HSE12s predicts that Cu₃In₂GaSe₆ (C2) has a calculated largest gap near E_F of 1.200 eV and a calculated HOMO-LUMO gap of 1.200 eV.
PBEsol predicts that Zn₂AlGa₃Se₄S₄ (P222) has a cell volume per atom of 22 A^3/atom.
OFR2 predicts that a neutral vacancy on the O sublattice (V_O) in Nb₅Pt₃O (P6₃/mcm) (36-atom supercell) has a density of states N(E) averaged over approximately E_F ± 0.4 eV of 0.740 states/eV per atom.
PBEsol predicts that a neutral Cu vacancy in ZrCu4Zn (F-43m) (24-atom cell) has a density of states N(E) averaged over approximately E_F ± 0.4 eV of 0.418 states/eV per atom.
HSE06 gives Li₂RaSnSe₄ (100) (I4̄2m) (7.1 Å thick layer) an E_vac − E_CBM of 3.5 eV.
r2SCAN+rVV10 predicts that LuScHfO₅ (Cmc2₁) has a calculated largest gap near E_F of 5.072 eV and a calculated HOMO-LUMO gap of 5.072 eV.
r2SCAN+SOC predicts that a Pb-on-Ga substitution (Pb_Ga) (next to 8 Ga and 4 Nb) in TiNbGa₆ (P4/mmm) (1 out of 24) (remark: doubtful: it includes the strain energy of another functional's geometry) has a substitutional energy of 2.4 eV.
TASK predicts that neutral interstitial Be (Beᵢ) in BeAgVO₄ (I4̄) (35-atom supercell) has a cell spin magnetic moment of 2 Bohr magnetons and a largest single-site spin moment (m_max) of 1.073 Bohr magnetons.
LDA predicts that Sn2TiO4 (P42/mbc) (remark: doubtful: it includes the strain energy of another functional's geometry) has an enthalpy of formation of -2.4 eV/atom.
HSE06 gives Ag₂InBS₄ (100) (I4̄) (13.9 Å thick layer) a calculated energy gap of 2.3 eV.
PBEsol gives Tl₂MnSiSe₄ (100) (I4̄2m) (11.9 Å thick layer) (remark: not the ground state) a net magnetic moment μ of 0.6 μB/atom.
PBEsol gives the (11-20) surface of KGeO6I (P312) (7.6 Å film) an E_surf of 0.9 J m-2.